Compound & Symmetry & Theory & N(E$_F$) [per eV per atom] \\
\hline
Cu$_2$YZn$_2$ & I4/mmm & DFT-r2SCAN & 0.47 \\